Within hybrid DFT (HSE06), a nitrogen substitutional on oxygen next to an aluminum substitutional on indium (N_O–Al_In) in bixbyite In2O3 (charge 0, spin 1/2, on the In site with 6 O at a mean 2.18 Å, about C1 symmetry, nucleus: N with 1 Al at 2.01 Å and 3 In at 2.16 to 2.47 Å, part of the defect and with the most spin) is found to have a net p spin on the atom (in its PAW sphere) of 0.519 electrons.
An O atom (bonded to 3 In at 2.09 to 2.17 Å) in amorphous In-Zn oxide (In:Zn = 2:1) (defect-free, quenched sample 3) was studied in HSE06 on r2SCAN geometries (remark: such values missed their lab check; a learned potential made the glass), where its quadrupole coupling C_Q of ¹⁷O equals -4.74 MHz.
A magnesium substitutional on titanium next to a fluorine substitutional on oxygen (Mg_Ti–F_O) in anatase TiO2 (I41/amd, tetragonal) (charge 0, spin 1/2, about C2v symmetry, nucleus: F with 1 Mg at 2.08 Å and 2 Ti at 2.08 Å, part of the defect, 4.25 Å from the atom with the most spin) was studied in DD-PBE0 on HSE06 geometries (remark: this charge is never the stable one), where its isotropic ¹⁹F hyperfine coupling a equals -0.08 MHz, its axial ¹⁹F hyperfine coupling b (A∥ = a + 2b) equals 0.79 MHz and its net spin on the atom (in its Voronoi cell) equals 0.000 electrons.
a bilayer of GaSe-type GaInTe2 (Te-In-Ga-Te from the bottom) on GaSe-type GaInTe2 (Te-Ga-In-Te from the bottom) midway between AbbA BccB and AbbA CaaC stacking (anion positions in capital letters, lowest atomic plane first) was studied in r2SCAN+rVV10 (remark: not checked against measurements), where its energy relative to AbbA BccB stacking equals 18.56 meV per unit cell and its interlayer spacing between the facing atomic planes equals 3.582 Å.
Zr on Hf's site next to a vacancy of O in monoclinic HfO2 (P21/c) (charge -1, spin 1/2, on the O site with 4 Hf at a mean 2.20 Å, about C1 symmetry, nucleus: Zr with 6 O at 2.12 to 2.28 Å, part of the defect and with the most spin) was studied in DD-PBE0 on HSE06 geometries (remark: hardly checked against measurements for such a metal; much of the isotropic part may be the PAW potential's error; the isotropic part is numerically unsure by about 3 MHz; the orbital term is left out, and may be large; the isotropic part lacks core polarization), where its isotropic ⁹¹Zr hyperfine coupling a equals 48.1 MHz.
subsurface interstitial H under the N-terminated ε-TaN(10-11) surface (1.2 H atoms/nm², most stable site up to 2.15 Å deep) was studied in RPBE on rescaled rev-vdW-DF2 geometries (remark: the same calculation in rev-vdW-DF2 missed its lab check on pure metals), where its absorption energy (H taken from gaseous ½ H2, negative if exothermic) equals 0.56 eV and its energy relative to H on the surface equals 1.36 eV.
The hydrogen interstitial next to a carbon antisite on the silicon site (H_i–C_Si) in zinc-blende SiC (3C polytype, charge +1, C3v symmetry, local vibrational mode: the highest of 4, mainly a stretch of C-H) was studied in DFT (r2SCAN), where its harmonic wavenumber equals 2970 cm-1, its harmonic wavenumber (90-site cell, one k-point) equals 2988 cm-1, its harmonic wavenumber (D in place of the defect's H) equals 2173 cm-1 and its harmonic wavenumber (¹³C in place of ¹²C at a C 1.09 Å from the defect's H) equals 2963 cm-1.
Within rev-vdW-DF2, I adatom on Rh(111) with a preadsorbed methylcyclopentadienyl coverage of 1.9 nm⁻² (slab cell with a surface area of 1.57 nm²) is found to have a shortest bond from adsorbate I to surface Rh of 2.70 Å.